DFT results

Compound, Symmetry, Functional, Cell volume per atom [Å³ per atom]
AuSbAs, "P213, No. 198", PBEsol, 22.2